Task: estimate the PBEsol ΔSCF on r2SCAN+rVV10 geometries result for a C atom (in a molecule with no bond to the surface; bonded to 2 H, N and C; one of 2 alike) of intact adsorbed trimethyl(pyrrolidino)silane on α-cristobalite SiO2(101) slab with single (Q3) silanols at a coverage of 4.9 nm⁻² (θ = 0.61 nm⁻²) (remark: not checked against measurements).
Answer: core-level C 1s binding-energy shift (relative to C bonded to 2 H, N and C in gaseous SiMe3(NC4H8)) 0.16 eV